Calculated properties

We ran DD-r2SCAN on a titanium monovacancy in rutile titanium(IV) oxide (P4_2/mnm) (total spin moment of 1 μB in the -3 charge state and 0 μB in the -4 charge state) (remark: one charge is never the lowest (negative U); depends on the cell's size; such values missed their lab check) and found that its effective phonon frequency ħΩ for charge state -3 in the -3/-4 configuration coordinate diagram is 34 meV, its Franck–Condon shift dFC in charge state -4, from the geometry of charge state -3 is 1.57 eV, its S (q = -4, from the q = -3 geometry) is 36, its effective phonon frequency ħΩ for charge state -4 in the -3/-4 configuration coordinate diagram is 39 meV and its luminescence band width at 0 K for capture of an electron by the defect with charge -3 is 0.61 eV.
When a cadmium substitutional on silicon in titanium carbosilicide (P6_3/mmc) is calculated with RPBE on r2SCAN geometries (remark: not checked against measurements), the solution energy of Cd relative to bulk Cd and bulk Si is 1.42 eV.
We ran DD-PBE0 on oxygen vacancy (V_O) in amorphous indium tungsten oxide with In:W = 5:1 (remark: a learned potential made the glass; leaves out levels buried in the valence band) and found that its standard deviation across sites of the occupied Kohn–Sham defect state energy, in the 0 charge state is 0.40 eV.
We ran rev-vdW-DF2 on OH adsorbed on Si-terminated Mo3Si(110) precovered with 17.7 O per nm² (1.35 nm² cell) (remark: the surface itself rearranges; the layer rearranges into a lower form than its reference; the layer has a lower arrangement that the search missed; may include a further rebuilding of the surface) and found that its net Bader charge of the adsorbate is -0.78 e, its work function shift upon adsorption is -0.43 eV and its ω_max of the adsorbate (harmonic) is 3752 cm-1.
When InMe3 adsorbed on bare amorphous HfO2 (molecular adsorption, coverage 0.84 nm⁻²) is calculated with r2SCAN+rVV10 (remark: one small patch, and a learned potential made the glass; at best metastable, as a reacted form is lower in r2SCAN+rVV10), the shortest bond from adsorbate C to surface Hf is 2.44 Å, the shortest bond from adsorbate H to surface Hf is 2.25 Å, the shortest bond from adsorbate In to surface O is 2.16 Å, the largest change in In-C bond length on adsorption is 0.187 Å and the largest change in C-H bond length on adsorption is 0.014 Å.
We ran RPBE//r2SCAN+rVV10 on a neutral N atom on Si's site in clean Si(001)-2×1, with its top layer of As (2.36 nm² cell) (remark: r2SCAN+rVV10 missed its lab check; includes a rearrangement of the surface) and found that its E_seg, 9th → 2nd layer (negative if favorable) is 0.06 eV, its third-layer segregation energy under a dimer row, referenced to the ninth layer, negative if favourable is -0.62 eV, its layer-9-to-layer-4 segregation energy, inter-row position, negative values favour segregation is 0.19 eV, its segregation energy from layer 9 to layer 4 (beneath a dimer row), negative if favorable is -0.37 eV and its sixth-layer segregation energy, referenced to the ninth layer, negative if favourable is 0.03 eV.
We ran r2SCAN ΔSCF on HSE06 geometries on a Ge atom (bonded to 1 H at 1.53 Å and 3 Ge at 2.40 to 2.46 Å; 0.9 Å into the Ge from the interface) in a stack of GeO2 on (001)-oriented Ge (remark: atoms' shifts narrowly missed their lab check; one small model of the interface) and found that its ΔEB(Ge 2p) referenced to the average line position inside the germanium is -0.12 eV.
We ran HSE06+D3(BJ) on V_O near the a-HfO2/1L-MoS2 interface (z = 4.3 Å into a-HfO2 (z = 0 at interface 2), bonding neighbors: 4 Hf) (remark: one site in one model; one charge is only metastable; includes a wider rearrangement of the stack; not converged with the cell's size; a lower structure may be missing; this method missed its lab check; includes rebonding) and found that its optical charge transition level from +1 to +2 with respect to the VBM of single-layer MoS2, positive upward is 1.63 eV, its ionic relaxation energy in charge state +2 after a vertical transition from charge state +1 is 1.80 eV and its total mass-weighted displacement, +2/+1 is 25.8 amu^½ Å.
We ran RPBE//rev-vdW-DF2 on TaBr5 on Si-terminated TaSi2(10-12) with 6.5 I atoms per nm² preadsorbed (periodic surface cell of 1.53 square nanometres) (remark: the same calculation in rev-vdW-DF2 missed its lab check on clean surfaces; the surface itself rearranges; an adsorbed state may be short-lived; the search may have missed a lower arrangement of the layer; the clean surface was searched harder than the layer; it binds differently on the clean surface) and found that its ΔE_ads relative to the clean surface (positive = weaker adsorption) is 0.67 eV.
We ran r2SCAN-D4/SMD//B3LYP-D4 on HCl-induced splitting of Al(OH)2(H2O)-NH2 (AlN model cluster) at its Al–N bond under aqueous conditions (3 extra explicit H2O, [preassociated etchant] = 1 M, via initial coordination of the entering group to the metal) (remark: this method missed its lab check; the metal has fewer neighbors than in many solids, so may react far more easily than its film; the metal may hold too few waters; ωB97M-V's barriers on metals are below measured ones) and found that its largest free energy barrier at 25 °C measured from the reactants or any preceding minimum is 44.7 kJ mol⁻¹ and its log10 of the per-bond transition state theory rate in s⁻¹ at 25 °C with 1 M preformed etchant complex is 5.0.
We ran HSE06 ΔSCF on r2SCAN geometries on a Zn atom (neighbours O at 1.90, 1.90 and 1.96 Å; nearest metal Zn at 2.95 Å; 2.38 Å from the defect) at an O vacancy (charge +2; the missing O was bonded to 2 In and 1 Zn; nearest metals In at 2.1 Å, Zn at 2.4 Å, In at 3.0 Å, Zn at 3.0 Å and In at 3.2 Å) in In-Zn-O in the amorphous phase (In:Zn at. ratio 2:1) (remark: not checked against measurements; a learned potential made the glass; includes a lasting rearrangement of the glass; without the cell's charged background, about 0.2 eV higher per unit of positive charge) and found that its Zn 2p chemical shift in binding energy, referenced to the average of all Zn sites in the defect-free film is 0.60 eV.
When thermal ALD of Ni on Ni(111) from Ni(tmeda)Cl2, then O3, then H2 (doses: 10 Pa for 2 s then 100 Pa for 10 s then 100 Pa for 10 s, with 5 s purges, tmeda: tetramethylethylenediamine) is calculated with a mean-field microkinetic model on RPBE//rev-vdW-DF2 (worse than guessing on published processes) (remark: this model missed its lab check; the model has no sink for the precursor's carbon, so any that stays limits growth; the precursor may be bound too weakly, as this method favours another spin; unlimited, CVD-like growth from an endless supply of gas, with solid C favoured), the net number of Ni atoms deposited per unit area per cycle at 400 °C is 2.0 atoms/nm².
We ran DFT-r2SCAN on an O atom (bonded to 1 In and 2 Ga at 1.81 to 2.18 Å) in amorphous In-Ga-Zn-O (In:Ga:Zn = 1:4:1) (undefected host, quenched structure no. 6) (remark: such values missed their lab check; a learned potential made the glass) and found that its ¹⁷O quadrupolar coupling constant C_Q is 5.43 MHz and its EFG asymmetry parameter η is 0.74.
When a C atom (in C5H5F3O2; bonded to 3 F and C) of reacted trifluoroacetylacetone (enol) (turned into C6H8F3O2 (with CH3 from the slab, on Si)) on trimethylsilylated α-cristobalite SiO2(101) (2.4 OSiMe3/nm², 2.4 OH/nm²) (surface coverage 0.61 nm⁻²) is calculated with HSE06 ΔSCF on r2SCAN+rVV10 geometries (remark: its lab check passed, but had no case like this; one of several forms of this termination; other products may be lower), the C 1s binding energy (referenced to the vacuum level of the adsorbate-free surface, calibrated to one measured line) is 296.93 eV.
We ran r2SCAN on r2SCAN+rVV10 geometries on an m-Hf0.5Zr0.5O2 (-111) slab in vacuum (P21/c, 6 cation layers) (Hf and Zr on alternating cation planes, unpassivated surfaces, 2 Dy_Hf and 1 V_O per 44 Å² supercell, dopants in the first (outermost) cation layer) (remark: the same calculation in r2SCAN+rVV10 missed its lab check) and found that its E_seg(Dy) vs. slab center, negative means segregation is favored is -1.034 eV per Dy.
We ran DFT-HSE06 on C on Si's site next to Ge on Si's site in beta-Si3N4 (P63/m) (charge +1, spin 1/2, about C1 symmetry, nucleus: N with 2 Si at 1.72 to 1.73 Å, with the most spin) and found that its integrated p spin density inside the atomic PAW sphere is 0.509 electrons.
When a lithium substitutional on zinc in zinc blende ZnSe (F-43m) (charge -1, Td symmetry, atom: the defect's Li, with 4 Se as neighbours) is calculated with DFT-r2SCAN, the single-atom spring constant k_max along the stiffest direction with all other atoms clamped is 3.63 eV/Å², the middle eigenvalue of the on-site force-constant matrix with all other atoms held fixed is 3.53 eV/Å² and the smallest eigenvalue of the on-site force-constant matrix with all other atoms held fixed is 3.51 eV/Å².
We ran transition-state theory on rev-vdW-DF2//r2SCAN+rVV10 on the ligand transfer F* + ZrCl4 → Cl* + ZrFCl3, which hands Cl to a top Zn atom (originally bonded to 4 F and 1 O) on fluorinated hexagonal wurtzite (P6_3mc) ZnO(10-10) with 11.9 F/nm² (in-plane supercell area: 1.34 nm2) (remark: r2SCAN+rVV10 missed its lab check on barriers; a higher saddle may lie on the way; other bonds change too; the products lie above the transition state; the surface is metastable, as it has a lower form) and found that its log10 of the surface reaction rate constant in s⁻¹ at 150 °C, from the adsorbed state is 9.8, its log10 of the surface reaction rate constant in s⁻¹ at 250 °C, from the adsorbed state is 10.5 and its log10 of the surface reaction rate constant in s⁻¹ at 350 °C, from the adsorbed state is 10.9.
When a rhenium substitutional on ruthenium in ruthenium monoaluminide (Pm-3m) (Δμi ≤ 0 and vacancy E_f ≥ 0 as the only bounds on the rich limits, no limits from other compounds) is calculated with optB86b-vdW on r2SCAN geometries (remark: not checked against measurements), the heat of solution of bulk rhenium at the Ru-rich limit is 1.22 eV and the heat of solution of bulk rhenium at the Al-rich limit is -0.04 eV.
We ran DD-PBE0 on HSE06 geometries on a magnesium–yttrium defect pair (Mg_Hf–Y_Hf) in ordered Hf0.5Zr0.5O2 (Pc) (polar orthorhombic phase, Hf and Zr in alternate (001) planes, charge 0, spin 1/2, about C1 symmetry, nucleus: Zr with 7 O at 2.06 to 2.27 Å, 2.1 Å from the atom with the most spin) (remark: a lower, rearranged state exists; the isotropic part is numerically unsure by about 3 MHz; the isotropic part lacks core polarization) and found that its isotropic ⁹¹Zr HFCC is 8.55 MHz.
We ran rev-vdW-DF2 on r2SCAN+rVV10 geometries on one N2 molecule in amorphous phase of GeS2 (bottleneck of one cell, d(center–nearest atom) = 2.48 Å in the unperturbed host, guest–host d_min = 2.76 Å for N···S) (remark: not checked against measurements; a learned potential made the glass; one of the path's saddles is unconfirmed, so the barrier may be too low) and found that its gas permeation barrier, taken as the maximum insertion energy along the easiest path through the glass with respect to the free gas is 0.48 eV and its Ea for diffusion (highest transition state on the easiest route through the glass vs. the most stable site) is 0.67 eV.
When P-4m2 Si3Ge with 3.8×10²⁰ Bi atoms/cm³ occupying 3.12% of the Ge positions (non-SOC calculation, ordered alloy host at its undoped r2SCAN lattice constants, periodic neutral impurity array) is calculated with DFT-r2SCAN (remark: the same calculation in HSE06 missed its lab check), the optical effective mass for the same electron doping modeled by a rigid Fermi-level shift in the undoped host is 0.432 m_0 and the unscreened plasma energy of the undoped host in the rigid-band approximation at the same electron concentration is 1.10 eV.
When Mo3Al (Pm-3n) (Cr3Si-type structure, in tension along [111], other stresses relaxed) is calculated with DFT-r2SCAN (remark: this method missed its lab check), the ideal tensile strength (ITS, first local maximum in true stress) is 34.0 GPa and the ratio of theoretical strength to Young's modulus (σth/E) is 0.117.
When O_i near the Al2SiO5/GaN(0001) interface (1.3 Å into the GaN from interface 2, the N face, (000-1), of GaN against Al2SiO5, bonded to 4 Ga at charge +2, bonded to 3 Ga at charge -2) is calculated with DFT-r2SCAN (remark: one site in one model; shallow levels aren't counted; includes a wider rearrangement of the stack; the defect moves or rebonds away from this site; its depth differs with its charge), the lowest-energy charge state with the Fermi level at the GaN valence band edge is 2 e and the stable defect charge state at EF = EC of GaN is -2 e.
When a tungsten substitutional on lithium in ferroelectric lithium metaniobate (R3c) is calculated with DFT-HSE06 (remark: spin-orbit coupling matters here, and is left out; less sure for a partly filled d or f shell; a charge may not be stable; the host's gap is unsure), the (+1/0) charge transition level below the CBM is 0.93 eV and the (0/-1) charge transition level below the CBM is 0.92 eV.
When the reaction O(surface) + H2S(g) → S(surface) + H2O(g) on initially bare tetragonal SrTiO3(001), TiO2-ended, after replacing 7.4 O per nm² by S (in-plane supercell area: 1.21 nm2) is calculated with HSE06//r2SCAN+rVV10 (remark: not checked against measurements; a rebuilt layer, which a real surface needn't reach), the average ΔE of reaction over the coverage range from zero to the present coverage is 0.03 eV and the average reaction energy from 5.0 per nm² to this coverage is 0.49 eV.
When outward migration of phosphorus at the Rh(211) stepped surface (1.4 P/nm², subsurface (2.15–4.3 Å) → surface, most stable sites) is calculated with RPBE on rescaled rev-vdW-DF2 geometries (remark: not checked against measurements; a host atom moved far off its site; metastable, as a structure with a displaced host atom lies lower; a lower route may have been missed; not the effective barrier, as the route passes a lower minimum that would trap the atom), the ETS − EIS without zero-point energy is 0.58 eV.
We ran HSE06 at r2SCAN's lattice on B on Si's site next to Cl on C's site in 4H-SiC (P63mc) (4H polytype, charge +1, C1 symmetry) and found that its ⟨d(B–C)⟩ over 3 C neighbors of the defect B is 1.646 Å.
We ran DFT-r2SCAN on an O atom (bonded to 1 In and 2 Ga at 1.83 to 2.07 Å) in amorphous In-Ga oxide (In:Ga = 1:2) (defect-free, quenched sample 7) (remark: such values missed their lab check; a learned potential made the glass) and found that its ¹⁷O quadrupolar coupling constant C_Q is 5.94 MHz and its EFG asymmetry parameter η is 0.33.
We ran transition-state theory with Eckart tunneling on CCSD(T)//ωB97X-D3(BJ) on the gas-phase protonolysis Al(CH3CH(CH3)O)(CH3)2 + CH3OH → Al(CH3O)(CH3)2 + CH3CH(CH3)OH (remark: the same calculation in ωB97M-V missed its lab check on rates; overstated, as the saddle lies below the reactants) and found that its log10 rate constant (cm3 molecule-1 s-1, 100 °C, high-P limit) is -9.7, its log10 rate constant (cm3 molecule-1 s-1, 200 °C, high-P limit) is -9.6, its log10 rate constant (cm3 molecule-1 s-1, 300 °C, high-P limit) is -10.0 and its log10 rate constant (cm3 molecule-1 s-1, 400 °C, high-P limit) is -10.7.
When single hydrogen atom at an oxygen vacancy site in amorphous In-Sn-Zn oxide, cation ratio In:Sn:Zn = 4:1:1 (charge state -1, H bonded to Zn (1.65 Å) and In (2.05 Å), closest O 2.69 Å away from H) is calculated with DFT-r2SCAN (remark: a learned potential made the glass; this method's wavenumbers just missed their lab check), the highest harmonic wavenumber of H is 1441 cm-1 and the net Bader charge of H is -0.47 e.
When a shorted capacitor of tetragonal (P4mm) BaTiO3 (001) between Ru(0001) electrodes (11 cation planes thick, ending in TiO2, hcp Ru strained to fit the film, abrupt single-domain model, at the interface that the polarization points toward) is calculated with r2SCAN+rVV10 (remark: not checked against measurements), the number of contacts per unit area between film Ba and electrode Ru atoms is 3.2 per nm², the shortest Ba(film)–Ru(electrode) distance is 4.21 Å and the ⟨d⟩ of Ba(film)–Ru(electrode) contacts is 4.23 Å.